Formula & Space group & System & Method & Remark & Energy of formation [eV] \\
\hline
Ga$_{4}$LaPt$_{6}$ & P$\bar{6}$m2, hexagonal & neutral $\mathrm{La_{Ga}}$ center (9-fold site), 33 atoms per supercell, pure elements as reference & PBEsol & doubtful: the cell, or its vacuum, may be too small for this result & 1.65 \\
Cu$_{8}$PdSc$_{3}$ & P3m1, trigonal & neutral $\mathrm{Pd_{Sc}}$ center (next to 12 Cu and 4 Sc), 36 atoms per supercell, pure elements as reference & PET-MAD-S 1.6 (machine-learned potential) & - & -0.52 \\
Al$_{4}$HfTi & F$\bar{4}$3m, cubic & neutral $\mathrm{Ti_{Hf}}$ center, 48 atoms per supercell, pure elements as reference & MACE-MPA-0 (machine-learned potential) & - & 0.37 \\
InPd$_{2}$Sr & P6$_{3}$/mmc, hexagonal & neutral $\mathrm{V_{Sr}}$ center, 32 atoms per supercell, pure elements as reference & r2SCAN & doubtful & 3.52 \\
HfS$_{9}$SeSn$_{4}$ & - & neutral $\mathrm{V_{S}}$ center (site 2 of 9) in a sheet, 30 atoms per supercell, pure elements as reference & PET-OMAD-S (machine-learned potential) & - & 1.74 \\
CuPtTe$_{4}$ & P2/m, monoclinic & neutral $\mathrm{V_{Cu}}$ center, 48 atoms per supercell, pure elements as reference & r2SCAN & - & 0.67 \\
Hf3VC4 & Pm-3m & neutral C vacancy (next to 6 Hf), 32-atom cell, from the pure elements & HSE06 & doubtful: it includes the strain energy of another functional's geometry & 1.85 \\
Cd8Se3Te5 & Cm & neutral Te vacancy (site 1 of 3), 32-atom cell, from the pure elements & PBEsol+D3 & doubtful: it includes the strain energy of another functional's geometry & 2.74 \\
AlCo$_{2}$Mn & P4/mmm, tetragonal & neutral $\mathrm{V_{Al}}$ center, 32 atoms per supercell, pure elements as reference & PBEsol & - & 4.26 \\
Mg7CuO8 & P4/mmm & neutral Mg-on-Cu antisite, 64-atom cell, from the pure elements & HSE06 & doubtful: it includes the strain energy of another functional's geometry & -5.18 \\
Ti2AlN & R3m & neutral Al interstitial, 28-atom cell, from the pure elements & HSE06 & doubtful: it includes the strain energy of another functional's geometry & 1.86 \\
C$_{5}$Hf$_{8}$N$_{3}$ & R$\bar{3}$m, rhombohedral & neutral $\mathrm{V_{C}}$ center (site 2 of 3), 32 atoms per supercell, pure elements as reference & MACE-MPA-0 (machine-learned potential) & - & 2.12 \\
Sr2Ir3CuGa4 & P-4m2 & neutral H interstitial, 30-atom cell, from the pure elements & r2SCAN & - & 0.06 \\
AlInS$_{3}$ & C2/m, monoclinic & neutral $\mathrm{Al_{In}}$ center, 30 atoms per supercell, pure elements as reference & HSE06+D3(BJ) & doubtful: it includes the strain energy of another functional's geometry & -1.00 \\
Ru$_{3}$Ta & P6$_{3}$/mmc, hexagonal & neutral $\mathrm{V_{Ta}}$ center, Ru-rich limit, 24-atom supercell & TM & doubtful: it includes the strain energy of another functional's geometry & 3.57 \\
Cl$_{5}$IRu$_{2}$ & Amm2, orthorhombic & neutral $\mathrm{V_{Ru}}$ center, 32 atoms per supercell, pure elements as reference & optB86b-vdW & doubtful: it includes the strain energy of another functional's geometry & 1.51 \\